r2SCAN run on Cu₂Al₂S₃Te (C2, No. 5), +2.25% biaxial strain in the (100) plane, other dimensions held finished: calculated direct gap Eg,dir = 1.505 eV